DFT results

| Crystal | System | Functional | Transition level above valence band (0/-1) [eV] | Transition level below conduction band (0/-1) [eV] |
|---|---|---|---|---|
| titanite-type CaAlTaO5 | Li-for-Ca substitution (LiCa) | DD-RSH-CAM | 2.15 | 5.12 |